Calculated properties

We ran B3PW91 on rutile SnO2 and found that its calculated minimum direct energy gap is 2.714 eV. In experiments on it, the band gap is 3.5 eV (rutile).
We ran non-SCC DFTB+LJ (tight binding) on C22H16N2 (space group P21/c) (at 1 GPa) and found that its calculated minimum direct energy gap is 2.894 eV.